Simulation summary

crystal, space group, theory, result
trigonal Mn5Nb2Ti3, "P-3m1, No. 164", r²SCAN, net magnetic moment 0.60 μB per atom
monoclinic Au2Hf2O5, "P2_1/c, No. 14", r²SCAN, density 11.99 g/cm³; energy above competing phases 92 meV/atom; cohesive energy 6.22 eV/atom; states at Fermi level 0.12 per eV per atom